{"formula": "N6Nb4VZr", "sg": "P3m1", "xc": "PBEsol", "calculated density [g/cm3]": 7.984, "average nearest-neighbor distance ⟨d_NN⟩ [Å]": 2.165, "a [Å]": 3.089, "unit cell dimension c [Å]": 15.04, "mean distance between the zirconium site and the 6 closest atoms [Å]": 2.244}
{"formula": "MoNTa", "sg": "P3m1", "xc": "PBEsol", "calculated density [g/cm3]": 12.71, "average nearest-neighbor distance ⟨d_NN⟩ [Å]": 2.122, "a [Å]": 3.068, "unit cell dimension c [Å]": 4.664, "mean distance between the tantalum site and the 3 closest atoms [Å]": 2.140}
{"formula": "SnTe4Zr", "sg": "P-3m1", "xc": "r2SCAN+D3(BJ)", "calculated density [g/cm3]": 6.251, "average nearest-neighbor distance ⟨d_NN⟩ [Å]": 2.923, "a [Å]": 4.050, "unit cell dimension c [Å]": 13.47, "mean distance between the tellurium site and the 3 closest atoms [Å]": 2.923}
{"formula": "InCuO", "sg": "P4322", "case": "at 6 GPa", "xc": "r²SCAN", "calculated density [g/cm3]": 6.497, "average nearest-neighbor distance ⟨d_NN⟩ [Å]": 1.967, "minimum first-shell distance around Cu [Å]": 1.820, "longest Cu–X distance (X = first-shell neighbor) [Å]": 1.820, "relative volume variation [%]": -8.563}
{"formula": "Cu3Mn5", "sg": "I4/mmm", "xc": "PBEsol", "remark": "not the ground state; doubtful", "calculated density [g/cm3]": 8.463, "average nearest-neighbor distance ⟨d_NN⟩ [Å]": 2.511, "a [Å]": 5.023, "unit cell dimension c [Å]": 7.238, "mean distance between the copper site and the 12 closest atoms [Å]": 2.527}
{"formula": "As4V3W", "sg": "P-3m1", "xc": "PBEsol", "calculated density [g/cm3]": 8.830, "average nearest-neighbor distance ⟨d_NN⟩ [Å]": 2.479, "a [Å]": 3.233, "unit cell dimension c [Å]": 13.22, "mean distance between the arsenic site and the 6 closest atoms [Å]": 2.493}
{"formula": "Bi2InN3", "sg": "Immm", "xc": "PBEsol", "calculated density [g/cm3]": 10.43, "average nearest-neighbor distance ⟨d_NN⟩ [Å]": 2.383, "a [Å]": 3.463, "lattice constant b [Å]": 5.024, "unit cell dimension c [Å]": 10.53, "mean distance between the bismuth site and the 6 closest atoms [Å]": 2.533}
{"formula": "CoLa2P2Se", "sg": "P-6m2", "xc": "PBEsol", "calculated density [g/cm3]": 4.467, "average nearest-neighbor distance ⟨d_NN⟩ [Å]": 2.536, "a [Å]": 4.395, "unit cell dimension c [Å]": 10.62, "mean distance between the cobalt site and the 2 closest atoms [Å]": 2.127}
{"formula": "LaGaIn2O6", "sg": "R3", "xc": "PBE", "calculated density [g/cm3]": 6.763, "average nearest-neighbor distance ⟨d_NN⟩ [Å]": 2.093, "a [Å]": 5.577, "unit cell dimension c [Å]": 14.61, "mean distance between the indium site and the 6 closest atoms [Å]": 2.222}
{"formula": "AlBi2Ga", "sg": "P4/mmm", "xc": "PBE", "calculated density [g/cm3]": 8.264, "average nearest-neighbor distance ⟨d_NN⟩ [Å]": 3.246, "a [Å]": 4.990, "unit cell dimension c [Å]": 4.154, "mean distance between the aluminum site and the 12 closest atoms [Å]": 3.340}
{"formula": "PbSe3Zr", "sg": "R3m", "xc": "rev-vdW-DF2", "calculated density [g/cm3]": 6.534, "average nearest-neighbor distance ⟨d_NN⟩ [Å]": 2.743, "a [Å]": 3.866, "unit cell dimension c [Å]": 31.54, "mean distance between the selenium site and the 3 closest atoms [Å]": 2.743}
{"formula": "RbWAs2F", "sg": "P4/mmm", "xc": "r²SCAN", "calculated density [g/cm3]": 6.736, "average nearest-neighbor distance ⟨d_NN⟩ [Å]": 2.542, "a [Å]": 4.913, "mean distance between the arsenic site and the 2 closest atoms [Å]": 2.457}